First-principles data

r2SCAN run on CaFeO2 in R-3m finished: modulus of rigidity (G) = 59 GPa, Young's modulus (Y) = 155 GPa
r²SCAN+D4 run on Ge4As2Te in R-3m, No. 166 finished: modulus of rigidity (G) = 43 GPa, Young's modulus (Y) = 104 GPa
r2SCAN run on cubic Zr2C in Fd-3m, No. 227 finished: modulus of rigidity (G) = 73 GPa, Young's modulus (Y) = 185 GPa
r2SCAN run on CsTi12Mo6N21 in P-31m, No. 162 finished: modulus of rigidity (G) = 67 GPa, Young's modulus (Y) = 174 GPa